| crystal | case | functional | remark | initial-state O 1s core-level shift (CLS) from the mean O binding energy in the defect-free film [eV] | ΔE$_{B}$(O 1s, initial state) with respect to the same site in the defect-free cell [eV] |
|---|---|---|---|---|---|
| amorphous InGaZnO$_{4}$ with a low mass density of 5.53 g cm⁻³ | O atom (of a hydroxyl; neighbours Zn at 1.93 Å (which has 4 O), Ga at 1.96 Å (5 O); H at 0.981 Å; 0.98 Å from the defect) at interstitial H (charge -1; as a hydroxyl; nearest metals Ga at 2.4 Å, Zn at 2.5 Å, Zn at 2.5 Å, Zn at 2.9 Å and Ga at 3.1 Å) | DFT (r2SCAN) | not checked against measurements; a learned potential made the glass; it may ionize in a larger cell; metals trap two of the electrons, and in HSE06 such forms are almost never as stable as charge +1; includes a lasting rearrangement of the glass; without the cell's charged background, about 0.2 eV higher per unit of positive charge; with the core hole its sign may differ | 0.14 | 0.28 |